{"compound": "adsorbed BH2Cl on Rh(100)", "method": "rev-vdW-DF2", "remark": "some starts fell apart, so it may be short-lived", "nearest surface Rh distance from adsorbate B [Å]": 2.11, "nearest surface Rh distance from adsorbate H [Å]": 1.69, "nearest surface Rh distance from adsorbate Cl [Å]": 2.46, "largest B-H bond length inside the adsorbate [Å]": 1.38, "r(B–Cl) within the adsorbate [Å]": 2.01}